DFT results

| Compound | Symmetry | System | Theory | Remark | Result |
|---|---|---|---|---|---|
| substitutional Cu on the Ni site at the Σ5(310)[001] symmetric tilt grain boundary of CsCl-type NiAl | - | number of solute atoms per unit GB area = 3.86 nm⁻² | LAK + Landauer transport | the same calculation in r2SCAN missed its lab check on pure metals' clean boundaries; may not be converged | segregation-induced change in GB specific resistance 0.029 fΩ m²; resistance–area product (RA) 0.624 fΩ m²; R̄ 38.4 %; Landauer G/A 0.6151 ×10¹⁵ S/m² |
| Si(111) slab with H surface coverage of 5.2 atoms per square nanometre, built from the bare (2×2) surface with adatoms and rest atoms | - | reaction 1/2 H2(g) → H(surface), 1.53 nm² supercell | rev-vdW-DF2//r2SCAN+rVV10 | r2SCAN+rVV10 missed its lab check on metals; a rebuilt layer, which a real surface needn't reach | mean reaction energy between zero coverage and this coverage -0.83 eV; average reaction energy from 3.9 per nm² to this coverage -1.05 eV |
| α-cristobalite SiO2(101) with 4.9 single silanols per nm² | - | reaction O-H* + SiH3(NSi2H6) → O-SiH3* + disilazane (first ligand exchange), 1.63 nm² cell | transition-state theory on rev-vdW-DF2//r2SCAN+rVV10 | r2SCAN+rVV10 missed its lab check on barriers | log k (base 10, s⁻¹) referenced to the adsorbed state, T = 300 °C 4.9; log k (base 10, s⁻¹) referenced to the adsorbed state, T = 400 °C 5.8 |
| gaseous SnH3Br⁻ | - | doublet, anion of: bromotrihydridotin | ωB97X-D3(BJ) | - | zero-point vibrational energy (ZPVE) 0.496 eV; lowest vibrational frequency in the harmonic approximation 127 cm^-1; highest harmonic vibrational frequency 1814 cm^-1 |
| amorphous Ga2O3 network | - | reaction Ga-O + H2O → Ga-OH + H-O of one molecule with one Ga-O bond, attack on Ga bonded to 4 O, cleaving one 1.79 Å bond to O that bridges 2 Ga at 103°, site chosen for low product energy | r2SCAN+rVV10 | this method missed its lab check on reaction energies; a learned potential made the glass; other bonds change too; the search is unsure in glasses with a metal; the attacked bond doesn't fully break | ΔE_rxn (vs. free molecule + empty glass, negative = favourable) -1.34 eV |
| orthorhombic CaPtCd | Pnma | r2SCAN-relaxed structure, b < a < c | LAK | - | ballistic conductance per unit area across the (111) plane 0.435 ×10¹⁵ S/m² |
| amorphous In-Ga-Zn oxide (In:Ga:Zn = 3:1:1) | - | O atom (neighbours Zn at 1.98 Å (which has 5 O), Zn at 2.05 Å (5 O), In at 2.08 Å (5 O), In at 2.46 Å (6 O)), defect-free, quenched sample 1, 1 eV broadening, energy scale calibrated to ZnO's measured peak | r2SCAN with half a core hole | such values missed their lab check; a learned potential made the glass | O K-edge absorption onset at a cross section of 0.25 Mb 531.39 eV; centroid energy of the O K-edge absorption spectrum between 528 and 548 eV 538.42 eV; O K-edge XAS peak position (1st of 3 peaks) 535.4 eV; O K-edge absorption peak energy (2nd of 3 peaks) 538.1 eV; O K-edge absorption peak energy (3rd of 3 peaks) 545.7 eV |
| Mo | Im-3m | Cr migration by the vacancy mechanism, path: the lowest for long-range travel, on Mo's site, paired with a vacancy of Mo | DFT-PBEsol | a rival form or path lies close; this method missed its lab check | pressure derivative of the migration barrier, dE_m/dP 0.0 Å³; lowest slope of migration energy vs. tensile biaxial strain in the (110) plane among hop orientations -47 meV/%; biaxial strain sensitivity of the activation energy for migration, (110) plane, tension positive, signed maximum over orientations 46 meV/%; minimum strain derivative of the migration barrier over orientations, uniaxial stress along [100] (tensile strain positive) -1 meV/%; highest change in migration barrier per unit tensile strain over all orientations, uniaxial stress along [100] 0 meV/% |